Computed values

## Cu2ZnHfSe4 [I-4, tetragonal], Ga at the Zn position, on 1 of 4 sublattice sites
PBEsol results
computed widest gap near the Fermi level: 0.736 eV
computed gap between filled and empty levels: 0.000 eV

## Cu4OS [P-43m], (110) surface, 9.6 Å film
PBEsol results
remark: doubtful
shortest distance between two atoms: 1.869 Å

## nickel monoaluminide [Cmmm, orthorhombic], Mn at the Ni position, 6.25% Mn-doped, under +1.6% (110) epitaxial strain
PBEsol results
density of states within about 0.4 eV of the Fermi level: 0.479 states/eV per atom

## corundum-type indium sesquioxide [R-3c, rhombohedral], (0001) facet, 9.7 Å thick film
PBEsol results
computed band gap: 1.4 eV
expt.: bulk In2O3 (corundum type, R-3c): band gap = 3.0 eV (approximate)